When BeAg2SnTe2S2 (C2) is calculated with SCAN (remark: doubtful: it includes the strain energy of another functional's geometry), the formation energy referenced to the I-4 phases of BeAg2SnS4 and BeAg2SnTe4 is 33.34 meV per atom.